Formula  Symmetry  System  Functional  Result
Ti4WMn5  P4/mmm  -  DFT-PBEsol  D(E) averaged from about 0.2 eV below to about 0.2 eV above E_F 0.893 states/eV per atom; spin polarization near the Fermi level -24.73 %; Hill shear modulus 85.51 GPa; Hill-averaged Young's modulus 223.7 GPa; C11 380.0 GPa; C12 109.8 GPa
WMg3N3  No. 63  (001) slab, 6.6-Å-thick slab  DFT-r2SCAN  D(E) averaged from about 0.2 eV below to about 0.2 eV above E_F 0.236 states/eV per atom